Computed values

At the ωB97X-D3(BJ) level, the reactant complex of the gas-phase insertion MoHCp(CO)3 + SiH2 → Mo(SiH3)Cp(CO)3 (singlet spin state) shows a length of the Mo–H bond that is cleaved in the reaction of 1.77 Å, a MBO(Mo–H) for the bond broken during the reaction of 0.54, a Mo-Si bond distance (bond that forms during the reaction) of 3.08 Å, a MBO(Mo–Si) for the bond formed during the reaction of 0.39, a Si-H bond distance (bond that forms during the reaction) of 1.78 Å and a MBO(Si–H) for the bond formed during the reaction of 0.31. At the r2SCAN level, the W_Al defect in cubic Mo-Al compound Mo₃Al (Pm3̄n, no. 223) (remark: not checked against measurements) shows a W impurity formation energy, referenced to bulk W and bulk Al of 1.89 eV. At the RPBE level, one adsorbed Ag atom on an Ni(100) substrate shows a nearest-neighbor Ni distance at the lowest-energy site of 2.66 Å, a height h at the preferred adsorption site, above the top atom of the clean surface of 1.98 Å, a Bader charge q in the most favorable site of -0.01 e and an abs(μ_spin) on the adatom (Hirshfeld, lowest site) of 0.02 Bohr magnetons. According to PBEsol on HSE06 geometries, Mo on Al's site in wurtzite AlN (P63mc) (charge 0, spin 1/2, about Cs symmetry, nucleus: Al with 4 N at 1.87 to 1.89 Å, 3.19 Å from the atom with the most spin, mean of 2 alike) (remark: the ground state is unsure) has an aluminum-27 nuclear quadrupole coupling eQV_zz/h of -1.92 MHz and a spin-up minus spin-down electron count in the atom's Voronoi cell of 0.005 electrons. At the HSE06 level, Cu on Zr's site in HfZrO4 (Cmmm) (with the pure elements as reservoirs) (remark: a hybrid suits this metal reservoir poorly; not checked against measurements) shows a formation energy with the Fermi level at midgap of 9.06 eV, a favoured charge state with the Fermi energy at the middle of the band gap of -2 e, a formation energy E_f of the defect with charge +3 for a Fermi level at the top of the valence band of 10.83 eV, a formation energy E_f of the defect with charge +2 for a Fermi level at the top of the valence band of 11.01 eV, a formation energy E_f of the defect with charge 0 for a Fermi level at the top of the valence band of 12.32 eV and a formation energy E_f of the defect with charge -1 for a Fermi level at the top of the valence band of 12.99 eV. According to r2SCAN+rVV10//rev-vdW-DF2, the reaction (EtCp)* → cyclo[C(CHCH3)CHCHCHCH]* + H* on Al-terminated Ni2Al3(10-11) (remark: not checked against measurements) has a reaction energy at infinite separation of the adsorbed species of -0.39 eV. At the r2SCAN+rVV10 level, the reaction Zn-O + HF → Zn-F + H-O of one molecule with one Zn-O bond in a-Zn₂SiO₄ (one representative 1.95 Å bond, the attacked zinc having 4 O neighbours and the leaving O having 1 Si and 2 Zn neighbours at 109° and 135° from the bond, pre-reaction complex) (remark: a learned potential made the glass) shows a Bader charge on the attacked Zn atom of 1.37 e, an atoms-in-molecules (AIM) net charge of the leaving oxygen of -1.47 e, a Bader charge of the fluorine from the molecule of -0.80 e and a partial charge (Bader) on the transferred H of 0.71 e. At the r2SCAN+rVV10 level, one HF molecule in a-GeSe₂ (at one cell's bottleneck, in a ring of 10 Ge and 10 Se atoms, centred 2.55 Å from the nearest atom of the undisturbed glass, closest contact H to Se 2.11 Å, at the transition state) (remark: a learned potential made the glass) shows a highest harmonic normal-mode frequency of the gas species with the glass network fixed of 3200 cm⁻¹, a 2nd highest harmonic frequency of the guest (host atoms fixed) of 680 cm⁻¹, an ω_harm of the guest (3rd highest mode, fixed host) of 580 cm⁻¹, a harmonic wavenumber ν̃ of the 4th highest guest mode in a rigid glass matrix of 210 cm⁻¹ and a harmonic wavenumber ν̃ of the 5th highest guest mode in a rigid glass matrix of 180 cm⁻¹.